At the PET-OMat-S (machine-learned potential) level, sodium scandium osmium hydride (NaScOsH₆) in F4̄3m (under 8 GPa) (remark: without LO-TO splitting) shows a highest Γ-point phonon frequency of 2031 1/cm. At the r2SCAN meta-GGA level, manganese aluminum germanide (Mn₂AlGe) in I4mm (+2% strain applied along the [110] axis) shows a cell parameter a of 2.766 angstrom, a c of 14.08 angstrom, a ρ_calc of 6.460 g/cm3, an average nearest-neighbor distance of 2.417 angstrom, a distance from manganese to the closest atom in its first coordination shell of 2.324 angstrom and a longest Mn bond length in the first coordination shell of 2.905 angstrom. According to N12, ordered Sr₀.₅Ca₀.₅ScSbO in Pmm2 has a calculated energy band gap of 0.00 eV. At the DFT-LDA level, A15 V₃Au (+1.6% equibiaxial strain in (110)) shows a density of electronic states g(E) within roughly 0.2 eV on either side of the Fermi level of 1.745 states/eV per atom, a strain-induced change in total energy of 6.020 meV per atom and a mean in-plane stress (negative in compression) of 4.602 GPa.